r²SCAN run on Ag₂Al₄Mg₃ in C2/m, monoclinic finished: mean Bader basin volume (Mg) = 7.1 Å³, mean Bader basin volume (Ag) = 30.2 Å³, mean Bader basin volume (Al) = 22.1 Å³
HSE run on LuBi(BO3)2 in R-3 finished: computed least direct gap = 5.38 eV, computed band gap with spin-orbit coupling = 4.32 eV, computed least direct gap with spin-orbit coupling = 4.45 eV